compound & system & functional & remark & initial mean ICOHP of intact Ge–Ge backbonds, surface Ge later bonded to 1 added O [eV] & mean ICOHP per intact Ge–Ge back bond in the modified surface, surface Ge carrying 1 added O [eV] \\
\hline
Ge(100) slab with O surface coverage of 0.8 atoms per square nanometre, built from the bare p(2×2) surface with buckled dimers & A = 1.28 nm² per surface cell & r²SCAN+rVV10 & a rebuilt layer, which a real surface needn't reach; from a provisional projection & -4.96 & -4.77 \\